Calculated properties

[DFT (r2SCAN)] monoclinic Au3Pd2Sn2 in C2/m: cell parameter a = 9.258 Å, lattice parameter b = 3.548 Å, unit-cell parameter c = 7.826 Å, density ρ = 13.48 g/cm^3, average nearest-neighbour interatomic distance = 2.755 Å, conventional-cell β = 93.60 degrees
[OFR2] HfCoNiSi3 in R3m: N(E) within ~0.4 eV of E_F = 0.375 states/eV per atom
[PBEsol+U+SOC] trigonal FeIO6Sr in P312, neutral I self-interstitial (I_i), periodic cell with 27 atoms (remark: not the ground state): cell spin magnetic moment = 13.99 μB, max. atomic spin moment m_s = 4.238 μB, maximum absolute m_orb over all atomic sites = 0.072 μB
[hybrid DFT (HSE06)] tetragonal nickel monoboride (110) in I41/amd, 6.2 Å thin film: N(E) within ~0.2 eV of E_F = 0.253 states/eV per atom
[DFT-PBEsol] CsSnTe2S in P-1: cell parameter a = 7.244 Å, lattice parameter b = 7.861 Å, unit-cell parameter c = 8.031 Å
[DFT-PBEsol] MnFePdNi in P3m1, (11-20) surface, 3.8 Å film: work function Φ = 4.4 eV
[hybrid DFT (HSE06)] tetragonal BPd6Y2 in P4/mmm, neutral Y vacancy (V_Y), periodic cell with 36 atoms: N(E) within ~0.4 eV of E_F = 0.238 states/eV per atom
[r2SCAN+D3(BJ)] TiSn2TaSe8 in P2/m: volume = 25 Å3/atom
[DFT (r2SCAN)] ScMn2Ga4 in I4/mmm, (101) surface, 11.9 Å film: total magnetic moment per atom = 1.0 μB/atom
[DFT (r2SCAN)] tetragonal GaHf2Ni2 in P4/mbm: cell parameter a = 6.906 Å, unit-cell parameter c = 3.282 Å, density ρ = 11.54 g/cm^3, average nearest-neighbour interatomic distance = 2.561 Å, shortest interatomic distance = 2.476 Å
[DFT (r2SCAN)] VPd3 in Pm-3m, Co substituting for Pd, 1 in 24: cell parameter a = 3.870 Å, average distance from the dopant site to its 12 nearest neighbors = 2.701 Å, volumetric strain based on volume per atom = -0.571 %
[DFT (r2SCAN)] orthorhombic BrF2K3 (100) in Immm, 4.3 Å thin film: calculated smallest direct gap = 4.824 eV
[hybrid DFT (HSE06)] orthorhombic AuRb3Sn4 (100) in Pmmn, 10.6 Å thin film: calculated VBM–CBM gap = 0.4 eV
[DFT (r2SCAN)] orthorhombic NbTi5 in Amm2: E_f = 0.1 eV atom⁻¹
[DFT-PBEsol] Ag2Cu3Al2 in C2/m, (001) surface, 6.9 Å film: N(E) within ~0.2 eV of E_F = 0.283 states/eV per atom
[DFT-PBEsol] tetragonal BaLaTe2 in P4/mmm, Te-site Se (Se_Te) (next to 4 Ba and 2 La), 1 in every 16 substituted: substitution energy E_sub = -0.6 eV
[TM] tetragonal Au4GaLa2Si3 in P-4m2, neutral La-on-Au antisite (La_Au) (site 1 of 3), periodic cell with 30 atoms: N(E) within ~0.4 eV of E_F = 0.379 states/eV per atom
[rMS-RPBEl] rhombohedral Cu6Pd in R-3m, Cu-site Zn (Zn_Cu) (site 3 of 3), 1 in every 24 substituted: N(E) within ~0.4 eV of E_F = 0.304 states/eV per atom
[DFT (r2SCAN)] tetragonal AlGaPt2Sr in I-4m2, Pt-site Pd (Pd_Pt), 1 in every 10 substituted: cell parameter a = 4.229 Å, unit-cell parameter c = 11.15 Å, average distance from the dopant site to its 5 nearest neighbors = 2.597 Å, volumetric strain based on volume per atom = 0.137 %
[DFT (r2SCAN)] triclinic Al2As2KORb in P-1: electron effective mass m* = 0.34 mₑ
[HISS+SOC] rhombohedral NZnZr2 (11-20) in R-3m, 4.9 Å thin film: N(E) within ~0.2 eV of E_F = 0.423 states/eV per atom
[HISS] tetragonal As2Rh2Sr (101) in I4/mmm, 7.6 Å thin film: calculated VBM–CBM gap = 0.0 eV
[AM05] orthorhombic AsNbSe in Immm: N(E) within ~0.4 eV of E_F = 0.659 states/eV per atom
[r2SCAN+D3(BJ)] monoclinic S6Se2Sn3V in P2/m: cell parameter a = 6.360 Å, lattice parameter b = 3.596 Å, unit-cell parameter c = 11.97 Å